First-principles data

We ran r²SCAN on Nb substituting for Hf in a sheet of HfNCl (1 in 8) (remark: doubtful) and found that its workfunction is 4.44 eV.
We ran GGA-PBEsol on the (111) face of auricupride (Cu3Au) (4.3 Å film) and found that its workfunction is 5.11 eV.
We ran vdW-DF-cx on the (001) surface of GeSi3 (C2/m) (13.4 Å film, hydrogen-capped) (remark: doubtful: it includes the strain energy of another functional's geometry) and found that its surface energy γ relative to the bulk crystal and gas-phase H2 is 0.718 J/m2.
We ran HSE06@PBE on the (0001) face of sapphire (aluminum(III) oxide) (10.8 Å film) and found that its ionisation energy is 7.92 eV.
When the (11-20) surface of HfWN2 (P-6m2) (8.8 Å film) is calculated with revPBE (remark: doubtful: it includes the strain energy of another functional's geometry), the E_surf is 2.26 J/m2.
We ran HSE06@PBE on a (11-20)-oriented MgKAs surface (P63mc) (6.7 Å film) and found that its theoretical smallest valence-to-conduction band gap at the same k-point is 1.346 eV.
When a (100)-oriented ordered Ta0.5Nb0.5As0.5P0.5 surface (Imm2) (10.2 Å film) is calculated with GGA-PBE, the workfunction is 4.68 eV.
When ordered Hf0.25Zr0.25Ti0.5Si2 (Cm) is calculated with GGA-PBE, the electronic DOS in a window of about ±0.4 eV centered on the Fermi energy is 0.269 states/eV per atom.
When the point defect Bi(Cd) (next to 4 Se) in ordered CdSe0.8Te0.2 (Cm) (1 in 15) is calculated with vdW-DF-cx (remark: doubtful: it includes the strain energy of another functional's geometry), the substitutional energy is 1.89 eV.
When Sn substituting for Ge in WGeSi (I4mm) (1 in 9) is calculated with GGA-PBEsol, the electronic DOS in a window of about ±0.4 eV centered on the Fermi energy is 0.201 states/eV per atom.
When a (010)-oriented ordered HgSe0.2Te0.8 surface (Cm) (6.8 Å film) is calculated with MACE-MPA-0 (machine-learned potential), the E_surf is 0.11 J/m2.
When Co4Cu (Immm) is calculated with r²SCAN, the net magnetization is 1.43 Bohr magnetons per atom.
We ran GGA-PBE on CrWSi4 (C2/m) (remark: doubtful: it includes the strain energy of another functional's geometry) and found that its ΔEf is -0.33 eV atom⁻¹.
We ran r2SCAN+SOC on the point defect Zr(Na) in Th3Na (Pm-3m) (1 in 8) and found that its electronic DOS in a window of about ±0.4 eV centered on the Fermi energy is 1.334 states/eV per atom.
When the point defect Sc(Ti) (site 2 of 3) in Al2Nb3Ti3C4 (P3m1) (11.1% Sc) is calculated with r²SCAN, the cell parameter a is 3.119 Å, the cell length c is 18.86 Å, the average nearest-neighbor distance at the 3-coordinate dopant site is 2.231 Å and the relative variation of the volume per atom is 1.201 %.
When a neutral Se-on-Au antisite in SrAu2Se4 (I41/a) (28-atom cell) is calculated with GGA-PBEsol, the theoretical largest eigenvalue gap in the neighborhood of the Fermi level is 0.321 eV and the theoretical electronic gap between occupied and empty levels is 0.000 eV.
When Si6CN7 (P1) (close pair) is calculated with PBEsol0, the theoretical largest eigenvalue gap in the neighborhood of the Fermi level is 2.918 eV, the theoretical electronic gap between occupied and empty levels is 2.829 eV and the maximum local spin moment is 0.430 μ_B.
We ran PET-OMat-S (machine-learned potential) on SnSiGe2 (Cm) and found that its volume per atom is 25.5 Å3/atom.
We ran SCAN on MoSSe (P3m1) (remark: doubtful: it includes the strain energy of another functional's geometry) and found that its ΔEf is -0.80 eV atom⁻¹.
We ran GGA-PBEsol on ordered Co2Hf0.5Zr0.5Si2 (C2/m) and found that its volume per atom is 13.1 Å3/atom.
We ran PBE+D3(BJ) on a two-dimensional crystal of SnTiSSe3 (Pm) (2 layers) and found that its workfunction is 5.69 eV.
We ran GGA-PBE on the neutral point defect V(Ni) (next to 2 Co, 8 Fe and 2 Ni) in Ni3CoFe4 (Cmmm) (32-atom cell, from the pure elements) and found that its formation energy is 2.03 eV.
We ran GGA-PBEsol on a (110)-oriented cubic boron antimonide surface (9.3 Å film) and found that its EA is 4.61 eV.
When a (11-20)-oriented Y4LaN5 surface (R-3m) (5.3 Å film) is calculated with r2SCAN+rVV10, the workfunction is 2.67 eV.